First-principles data

* interstitial C at the coincidence interface of B20 CoSi(001) with Ti(0001), most stable site, one solute atom per 1.15 nm², matched at 6:15 surface cells, rotated by 0°, Ti strained by 3.4% and -0.5%: DFT-r2SCAN (remark: an idealized interface, with no sites tried inside the Ti; the partner has distorted; the host has moments that may be an artifact; the interface was relaxed in a higher electronic state) shortest C-Ti distance from the solute 2.00 angstrom, shortest C-Co distance from the solute 2.05 angstrom, Voronoi volume of the C solute 9.3 Å^3
* carbon at the coincidence-lattice interface between the (111) face of Ir and the (0001) face of Ti, most stable site, solute coverage 1 per 1.02 nm², surface-cell ratio 16:13, rotation angle 13.9°, Ti strain 2.7% and 2.7%: DFT-r2SCAN (remark: an idealized interface, with no sites tried inside the Ti; the interface's composition is only metastable; a lower structure may exist) shortest C-Ti distance from the solute 1.99 angstrom, shortest C-Ir distance from the solute 2.21 angstrom, Voronoi volume of the C solute 9.7 Å^3